| Crystal | Symmetry | Functional | Result |
|---|---|---|---|
| Ba3MgRu2O9 | P-3m1 | r²SCAN | E_form -2.3 eV per atom |
| CsTiAt3 | No. 194 | r2SCAN with spin–orbit coupling | MCA constant 0.93 MJ/m³; magnetic anisotropy energy (MAE) 1.2 meV per magnetic atom |
| C8H12CaN2O8 | No. 14 | r2SCAN+rVV10 | elastic modulus c46 -1.5 GPa |
| Y2Zn2In | No. 65 | r²SCAN | ε2 at 3 eV excluding the intraband (Drude) term 12; ε2 at 5 eV excluding the intraband (Drude) term 7.2 |